Simulation summary

The point defect Cl_O in Bi2SiO5 (bismuth metasilicate) (Cmc21) (8b (0.25 0.49 0.22), allowed μ_i giving the lowest defect E_form) was studied in r2SCAN with HSE06 band edges (remark: further charges may be stable), where its defect formation energy ΔH_D,q (q = +1, E_F = E_V) equals 0.27 eV and its defect formation energy ΔH_D,q (q = 0, E_F = E_V) equals 4.09 eV.

The point defect H_i in Li2CaGeO4 (lithium calcium germanate) (I-42m) was studied in r2SCAN with HSE06 band edges, where its (+/−) charge transition level above the VBM equals 4.32 eV and its (+/−) charge transition level below the CBM equals 1.86 eV.

A hole trapped by its own lattice distortion in Sc2GeSe4 (Fd-3m) was studied in r2SCAN+rVV10 (remark: no self-trapped carrier was found), where its polaron stabilization energy equals 0.00 eV.

The neutral point defect V_Cd in Sr3Cu2Cd2As4 (P-3m1) (Cd-rich growth conditions) was studied in r2SCAN, where its formation energy equals 0.67 eV.

A (100) slab of LuAlO3 (LuAP) (Pnma) (top layer 2 O, then Lu, from the bulk band edges) was studied in HSE06, where its VBM depth below vacuum equals 7.80 eV.

Interstitial Cu in Y3Cu3Sb4 (I-43d) (in the growth that favours it most) was studied in r2SCAN with HSE06 band edges, where its defect formation energy ΔH_D,q (q = +1, E_F = E_V) equals 0.92 eV and its defect formation energy ΔH_D,q (q = 0, E_F = E_V) equals 1.54 eV.

B vacancy in KZn2(BO3)Cl2 (R32) was studied in HSE06, where its (2+/+) charge transition level above the VBM equals 0.71 eV, its (2+/+) charge transition level below the CBM equals 4.88 eV, its (+/0) charge transition level above the VBM equals 2.34 eV, its (+/0) charge transition level below the CBM equals 3.24 eV, its (0/−) charge transition level above the VBM equals 2.41 eV and its (0/−) charge transition level below the CBM equals 3.18 eV.

ordered TiTe0.5Se1.5 (Pm) was studied in r2SCAN+rVV10, where its density of states at the Fermi energy including spin-orbit interaction equals 0.26 per eV per atom.

Within HSE06, the F_O-H_i associate in m-hafnium oxide is found to have a metastable (−/2−) charge transition level above the VBM of 5.41 eV and a metastable (−/2−) charge transition level below the CBM of 0.28 eV.

A (10-10) slab of 6H-silicon carbide (P63mc) (top layer half a layer of SiC, then SiC) was studied in r2SCAN, where its direction-averaged surface stress (tensile positive) equals -0.6 N/m.

Within r2SCAN with HSE06 band edges, the point defect F_S in AgZnGaS3 (Cm) (lattice site 2a (0.5 0 0.7), growth environment most favourable for its incorporation) is found to have a defect formation energy ΔH_D,q (q = +1, E_F = E_V) of 0.09 eV and a defect formation energy ΔH_D,q (q = -1, E_F = E_V) of 3.15 eV.

The point defect V_Ga in defect chalcopyrite zinc gallium selenide (2b (0 0 0.5), allowed μ_i giving the lowest defect E_form) was studied in r2SCAN with HSE06 band edges (remark: further charges may be stable), where its defect formation energy ΔH_D,q (q = +3, E_F = E_V) equals 1.19 eV, its defect formation energy ΔH_D,q (q = +2, E_F = E_V) equals 1.29 eV, its defect formation energy ΔH_D,q (q = +1, E_F = E_V) equals 1.84 eV, its defect formation energy ΔH_D,q (q = 0, E_F = E_V) equals 2.83 eV, its defect formation energy ΔH_D,q (q = -1, E_F = E_V) equals 3.38 eV and its defect formation energy ΔH_D,q (q = -2, E_F = E_V) equals 4.58 eV.